Computed values

Task: estimate the rev-vdW-DF2 result for atomic F on the Ni-terminated δ-Ni2Si(100) surface (axes b < a < c, the most weakly bound atom of an adsorbed layer of 5.7 F atoms/nm² (3 per cell), with the others left on the surface, most stable site).
Answer: imaginary vibrational frequency of F in the fixed host (lowest of three modes) 38 cm⁻¹, F local vibrational mode (LVM) frequency, middle of three, host frozen 117 cm^-1 and largest of the three fluorine vibration frequencies in the rigid-lattice approximation 575 cm^-1